Simulation summary

According to rVV10, CoI3 in R-3 (at 1.5 GPa) has a min. optical phonon freq. at Γ (imag. as negative) of 62.76 1/cm.

At the r2SCANh level, orthorhombic ordered In0.4Al0.6As0.6P0.4 in Imm2 (P = 2 GPa) shows a calculated electronic band gap of 2.06 eV.

According to hybrid DFT (HSE06), tetragonal LaLuCu2O2Te2 in P4mm has a theoretical density of 7.794 g/cc, an average nearest-neighbour interatomic distance of 2.469 Å, a length of lattice vector a of 4.053 Å, a c-axis length of 9.445 Å and an average of the 4 shortest interatomic distances from the Te site of 2.661 Å.

According to DFT (PBEsol), tetragonal AuScTe2 in I-42d (remark: doubtful) has a hole effective mass (harmonic mean over directions) of 1.065 m_0.

At the rMS-RPBEl level, Al4AsSb3 in Pmm2 shows an E_f of -0.24 eV atom⁻¹.

At the PET-MAD-S 1.6 (machine-learned potential) level, InAlAsSb in Pmm2 shows a min. optical phonon freq. at Γ (imag. as negative) of 38.21 1/cm.

According to hybrid DFT (HSE06), rhombohedral ordered Cd0.6Zn0.4Te in R3m has a length of lattice vector a of 4.516 Å, a c-axis length of 55.66 Å, a theoretical density of 5.605 g/cc, an average nearest-neighbour interatomic distance of 2.743 Å, a shortest center-to-vertex distance in the Te coordination polyhedron of 2.661 Å and a longest Te bond length in the first coordination shell of 2.834 Å.

At the r2SCAN+D3(BJ) level, α-krypton difluoride (P = 8 GPa) shows a volume per atom of 14.2 Å³/atom.